Formula & Space group & Theory & Result \\
\hline
CoRh$_2$InB & P4/mmm, tetragonal & DFT (r2SCAN) & 5p-projected electron count per In site in the occupied bands 2.1; normalized first moment of the occupied In 5p projected density of states about E$_F$ -3.71 eV; 2p-projected electron count per B site in the occupied bands 2.5; normalized first moment of the occupied B 2p projected density of states about E$_F$ -4.81 eV \\
Na$_{14}$Ba$_{14}$CaN$_6$ & Fm$\bar{3}$m, cubic & DFT (r2SCAN) & 5p-projected electron count per Ba site in the occupied bands 6.0; normalized first moment of the occupied Ba 5p projected density of states about E$_F$ -14.16 eV; 2p-projected electron count per N site in the occupied bands 4.7; normalized first moment of the occupied N 2p projected density of states about E$_F$ -2.07 eV \\
NiV$_2$Se$_6$ & C2/m, monoclinic & r2SCAN+rVV10 & 3d-projected electron count per Ni site in the occupied bands 8.7; normalized first moment of the occupied Ni 3d projected density of states about E$_F$ -2.00 eV; 3d-projected electron count per V site in the occupied bands 3.9; normalized first moment of the occupied V 3d projected density of states about E$_F$ -2.32 eV; 4p-projected electron count per Se site in the occupied bands 4.3; normalized first moment of the occupied Se 4p projected density of states about E$_F$ -3.37 eV \\
Tl$_2$Pb$_3$I$_8$ & C2/m, monoclinic & r2SCAN+rVV10 & 5p-projected electron count per I site in the occupied bands 5.3; occupied I 5p band center relative to the valence band maximum -1.52 eV \\
ZnInON & Pmc21 & DFT (r2SCAN) & 3d-projected electron count per Zn site in the occupied bands 9.9; occupied Zn 3d band center relative to the valence band maximum -5.16 eV; 5s-projected electron count per In site in the occupied bands 0.7; occupied In 5s band center relative to the valence band maximum -5.56 eV; 5p-projected electron count per In site in the occupied bands 0.9; occupied In 5p band center relative to the valence band maximum -3.52 eV \\
BaNiRuP$_2$ & I$\bar{4}$m2, tetragonal & DFT (r2SCAN) & 3p-projected electron count per P site in the occupied bands 3.9; normalized first moment of the occupied P 3p projected density of states about E$_F$ -4.38 eV \\
UMn$_2$Al$_{10}$ & Cmcm, orthorhombic & DFT (r2SCAN) & 6d-projected electron count per U site in the occupied bands 3.0; normalized first moment of the occupied U 6d projected density of states about E$_F$ -2.96 eV; 5f-projected electron count per U site in the occupied bands 3.0; normalized first moment of the occupied U 5f projected density of states about E$_F$ -0.59 eV; 3d-projected electron count per Mn site in the occupied bands 6.0; normalized first moment of the occupied Mn 3d projected density of states about E$_F$ -2.15 eV \\
Nb$_5$Pd & Cmmm, orthorhombic & DFT (r2SCAN) & 4d-projected electron count per Nb site in the occupied bands 4.2; normalized first moment of the occupied Nb 4d projected density of states about E$_F$ -1.90 eV; 4d-projected electron count per Pd site in the occupied bands 9.1; normalized first moment of the occupied Pd 4d projected density of states about E$_F$ -3.93 eV \\
Rb$_3$Li$_2$NpCl$_9$ & P$\bar{3}$m1, trigonal & r2SCAN+U & 4p-projected electron count per Rb site in the occupied bands 6.0; occupied Rb 4p band center relative to the valence band maximum -9.09 eV; 6d-projected electron count per Np site in the occupied bands 2.2; 5f-projected electron count per Np site in the occupied bands 3.8; occupied Np 5f band center relative to the valence band maximum -1.13 eV; 3p-projected electron count per Cl site in the occupied bands 5.6 \\
C$_{12}$H$_{36}$Br$_8$N$_6$O$_2$Pd$_3$ & P$\bar{1}$, triclinic & r2SCAN+rVV10 & 2p-projected electron count per C site in the occupied bands 2.9; occupied C 2p band center relative to the valence band maximum -5.26 eV; 2p-projected electron count per O site in the occupied bands 5.0; occupied O 2p band center relative to the valence band maximum -4.63 eV; 4p-projected electron count per Br site in the occupied bands 5.5; occupied Br 4p band center relative to the valence band maximum -1.62 eV \\
Sc3Pd2Al3Si & P-62m & DFT (r2SCAN) & 3p-projected electron count per Si site in the occupied bands 3.1; normalized first moment of the occupied Si 3p projected density of states about E$_F$ -4.20 eV \\
LaMg3In2 & C2/m & DFT (r2SCAN) & 5p-projected electron count per In site in the occupied bands 3.1; normalized first moment of the occupied In 5p projected density of states about E$_F$ -2.05 eV \\
Ce$_5$Mg$_{41}$ & I4/m, tetragonal & DFT (r2SCAN) & 5d-projected electron count per Ce site in the occupied bands 3.1; normalized first moment of the occupied Ce 5d projected density of states about E$_F$ -1.22 eV; 4f-projected electron count per Ce site in the occupied bands 1.1; normalized first moment of the occupied Ce 4f projected density of states about E$_F$ -0.64 eV \\
RbCuCl$_4$ & P2$_1$/c, monoclinic & r2SCAN+rVV10 & 4p-projected electron count per Rb site in the occupied bands 6.0; occupied Rb 4p band center relative to the valence band maximum -8.42 eV; 3d-projected electron count per Cu site in the occupied bands 9.2; occupied Cu 3d band center relative to the valence band maximum -2.85 eV; 3p-projected electron count per Cl site in the occupied bands 5.5; occupied Cl 3p band center relative to the valence band maximum -1.66 eV \\
CrRu$_2$Zn & P4/mmm, tetragonal & DFT (r2SCAN) & 3d-projected electron count per Cr site in the occupied bands 5.0; normalized first moment of the occupied Cr 3d projected density of states about E$_F$ -2.50 eV; 4d-projected electron count per Ru site in the occupied bands 7.5; normalized first moment of the occupied Ru 4d projected density of states about E$_F$ -2.52 eV; 3d-projected electron count per Zn site in the occupied bands 9.9; normalized first moment of the occupied Zn 3d projected density of states about E$_F$ -6.96 eV \\
MnH2S2 & C2/m & r2SCAN+rVV10 & 3d-projected electron count per Mn site in the occupied bands 5.3; occupied Mn 3d band center relative to the valence band maximum -3.67 eV; 1s-projected electron count per H site in the occupied bands 1.0; occupied H 1s band center relative to the valence band maximum -5.00 eV; 3p-projected electron count per S site in the occupied bands 4.5; occupied S 3p band center relative to the valence band maximum -3.25 eV \\
Na$_6$ZnBr$_6$Cl$_2$ & Fm$\bar{3}$m, cubic & r2SCAN+rVV10 & 3d-projected electron count per Zn site in the occupied bands 10; occupied Zn 3d band center relative to the valence band maximum -5.10 eV; 4p-projected electron count per Br site in the occupied bands 5.7; occupied Br 4p band center relative to the valence band maximum -1.08 eV; 3p-projected electron count per Cl site in the occupied bands 5.8; occupied Cl 3p band center relative to the valence band maximum -1.22 eV \\
La$_5$Ga$_2$Sn$_2$ & Cmce, orthorhombic & DFT (r2SCAN) & 4p-projected electron count per Ga site in the occupied bands 2.3; normalized first moment of the occupied Ga 4p projected density of states about E$_F$ -1.02 eV; 5s-projected electron count per Sn site in the occupied bands 1.4; normalized first moment of the occupied Sn 5s projected density of states about E$_F$ -6.66 eV; 5p-projected electron count per Sn site in the occupied bands 2.9; normalized first moment of the occupied Sn 5p projected density of states about E$_F$ -1.28 eV \\
Rb2Li3AlO4 & Ibam & DFT (r2SCAN) & 4p-projected electron count per Rb site in the occupied bands 5.9; occupied Rb 4p band center relative to the valence band maximum -10.03 eV; 3p-projected electron count per Al site in the occupied bands 0.8; occupied Al 3p band center relative to the valence band maximum -2.36 eV; 2p-projected electron count per O site in the occupied bands 5.4; occupied O 2p band center relative to the valence band maximum -1.36 eV \\
Tl$_2$CeNp$_2$S$_6$ & C2/m, monoclinic & r2SCAN+rVV10 & 6s-projected electron count per Tl site in the occupied bands 1.9; occupied Tl 6s band center relative to the valence band maximum -4.74 eV; 6p-projected electron count per Tl site in the occupied bands 0.9; 5d-projected electron count per Ce site in the occupied bands 2.0; 4f-projected electron count per Ce site in the occupied bands 1.1; occupied Ce 4f band center relative to the valence band maximum -0.90 eV \\
CaCe$_2$RhPt$_2$Pb$_3$ & Amm2, orthorhombic & DFT (r2SCAN) & 5d-projected electron count per Ce site in the occupied bands 2.2; normalized first moment of the occupied Ce 5d projected density of states about E$_F$ -2.66 eV; 4f-projected electron count per Ce site in the occupied bands 1.2; normalized first moment of the occupied Ce 4f projected density of states about E$_F$ -0.33 eV; 4d-projected electron count per Rh site in the occupied bands 8.4; normalized first moment of the occupied Rh 4d projected density of states about E$_F$ -2.24 eV \\
Na$_3$Mg$_2$SbO$_6$ & C2/m, monoclinic & DFT (r2SCAN) & 5s-projected electron count per Sb site in the occupied bands 0.7; occupied Sb 5s band center relative to the valence band maximum -6.83 eV; 5p-projected electron count per Sb site in the occupied bands 1.1; occupied Sb 5p band center relative to the valence band maximum -3.67 eV; 2p-projected electron count per O site in the occupied bands 5.3; occupied O 2p band center relative to the valence band maximum -1.45 eV \\
SrZn3Sn2 & C2/m & DFT (r2SCAN) & 3d-projected electron count per Zn site in the occupied bands 10; normalized first moment of the occupied Zn 3d projected density of states about E$_F$ -7.74 eV; 5s-projected electron count per Sn site in the occupied bands 1.7; normalized first moment of the occupied Sn 5s projected density of states about E$_F$ -7.79 eV; 5p-projected electron count per Sn site in the occupied bands 3.9; normalized first moment of the occupied Sn 5p projected density of states about E$_F$ -2.79 eV \\
Ba$_7$RhAu$_3$ & Cm, monoclinic & DFT (r2SCAN) & 5p-projected electron count per Ba site in the occupied bands 6.0; normalized first moment of the occupied Ba 5p projected density of states about E$_F$ -14.39 eV; 4d-projected electron count per Rh site in the occupied bands 9.1; normalized first moment of the occupied Rh 4d projected density of states about E$_F$ -1.91 eV; 5d-projected electron count per Au site in the occupied bands 9.9; normalized first moment of the occupied Au 5d projected density of states about E$_F$ -4.60 eV \\